Ca5AsP7 in Cm was studied in PBEsol, where its B0 equals 56 GPa.